Computed values

* Mg<sub>4</sub>NiPdGe<sub>2</sub> in P-6m2: GGA-PBEsol cell volume per atom 17 A^3/atom
* AlSb2GaN4 in I-4: r²SCAN cell volume per atom 14 A^3/atom